GeGaSbTe₄, two-dimensional structure, +2.4% in-plane biaxial strain
functional: PBE
energy relative to the unstrained cell: 7.562 meV/atom
mean in-plane stress, positive in tension: 2.271 N/m

Al₄Ga₄N₅P₃ [Pm, monoclinic], uniaxial strain ε = -0.75% along [001]
functional: PBE
energy relative to the unstrained cell: 0.507 meV/atom
uniaxial stress, positive in tension: -1.483 GPa

dicobalt carbide [Pnnm, orthorhombic], (001) in-plane biaxial strain of +3.6%, no out-of-plane cell relaxation
functional: PET-OMAD-S (machine-learned potential)
energy relative to the unstrained cell: 40.09 meV/atom
mean in-plane stress, positive in tension: 18.33 GPa

ordered Sn₀.₅Ge₀.₅Se, two-dimensional structure, uniaxially strained by +2% along a shortest lattice vector
functional: MACE-MPA-0 (machine-learned potential)
energy relative to the unstrained cell: 0.803 meV/atom
uniaxial stress, positive in tension: 0.275 N/m

VTi₄CN₄ [R3m, rhombohedral], (0001) in-plane biaxial strain of +1.5%, no out-of-plane cell relaxation
functional: SevenNet-l3i5 (machine-learned potential)
energy relative to the unstrained cell: 8.083 meV/atom
mean in-plane stress, positive in tension: 8.782 GPa

face-centered cubic aluminum, -2.4% (110) biaxial strain
functional: SevenNet-0 (machine-learned potential)
energy relative to the unstrained cell: 6.153 meV/atom
mean in-plane stress, positive in tension: -2.488 GPa

ordered Sc₀.₅In₀.₅N [P3m1, trigonal], +2.4% (0001) biaxial strain
functional: LDA
energy relative to the unstrained cell: 8.478 meV/atom
mean in-plane stress, positive in tension: 3.278 GPa

Ti₃NbO₈ [Immm, orthorhombic], -1.5% (001) biaxial strain
functional: PET-OMat-S (machine-learned potential)
energy relative to the unstrained cell: 8.634 meV/atom
mean in-plane stress, positive in tension: -8.670 GPa